DFT results

Within rev-vdW-DF2, AlH(CH3)Cl on the Al/Ni-terminated (110) surface of NiAl is found to have a shortest Al–Ni bond length between adsorbate and surface of 2.46 Å, a shortest bond from adsorbate Al to surface Al of 2.85 Å, a shortest Cl–Al bond length between adsorbate and surface of 2.49 Å, a shortest H–Ni bond length between adsorbate and surface of 1.56 Å, a d(Al–C) in the adsorbate of 1.96 Å and a d(C–H) in the adsorbate of 1.10 Å.